Compound	Symmetry	Case	Functional	Remark	Result
VNb	Cmmm	-	LDA (VWN)	-	average DOS within approximately ±0.2 eV of the Fermi level 1.535 states/eV per atom; average Fermi velocity 4.186 10⁵ m/s
RbN<sub>3</sub>	P4/mmm	on the lattice of KN3	DFT-HSE06	-	avg. NN distance r<sub>NN</sub> 1.628 Å; mean Rb-site bond distance (CN = 8) 2.995 Å
In<sub>3</sub>GaAsPSb<sub>2</sub>	Cm	-1% biaxial strain in the (001) plane	DFT (LDA)	-	cell volume per atom 28.1 A^3/atom
GeTe2	P21/c	at 6 GPa	r²SCAN+D3(BJ)	-	cell volume per atom 26.9 A^3/atom
cooperite (PtS)	-	-3% biaxial strain in the (100) plane	MS-PBEl	-	elastic strain energy 35.26 meV per atom; average in-plane stress (tensile positive) -10.48 GPa
Sr<sub>3</sub>Ca<sub>3</sub>Pt<sub>3</sub>AgAu<sub>2</sub>	C2	-	optPBE-vdW	-	average DOS within approximately ±0.4 eV of the Fermi level 0.401 states/eV per atom; excess enthalpy over a mechanical mixture of Amm2 SrCaPtAu and Amm2 SrCaPtAg -0.912 meV per atom
Ta<sub>2</sub>NiAl<sub>3</sub>	P6<sub>3</sub>/mmc	-	DFT-r2SCAN	-	cell volume per atom 14.6 A^3/atom
PtNiAl2	Cm	-	DFT-PBEsol	-	heat of formation -0.77 eV per atom
AgScS2	P3m1	-	DFT (LDA)	without LO-TO splitting	highest Γ-point phonon frequency 366 cm^-1
ZnTiPt<sub>6</sub>	P4/mmm	-	r²SCAN-L	-	average DOS within approximately ±0.2 eV of the Fermi level 0.682 states/eV per atom
NaLiMgTe2	P3m1	-	DFT-PBEsol	-	isotropically averaged refractive index n(λ → ∞) 2.346
ZrTiNi<sub>6</sub>	Cmmm	-	EAM (force field)	-	polycrystalline shear wave velocity 2.402 km s⁻¹; θ<sub>D</sub> from the mean sound velocity 346.8 K
MgCdPb2P4	I-4	-	LMBJ	-	electron band mass 0.08 m_0
ZrPtGe	F-43m	at 3 GPa	DD-r²SCANH	-	theoretical direct gap E<sub>g</sub>,dir 2.457 eV
Na3HF2	Immm	-	SevenNet-0 (machine-learned potential)	-	lowest zone-centre optic mode frequency (negative when imaginary) 145.9 cm^-1
chalcopyrite ZnSiN<sub>2</sub>	-	+1% biaxial strain in the (110) plane	mBEEF	-	cell volume per atom 10.4 A^3/atom